First-principles data

SrCaO₂ [R-3m] / r²SCAN (remark: doubtful: it includes the strain energy of another functional's geometry) / energy of formation: -3.04 eV/atom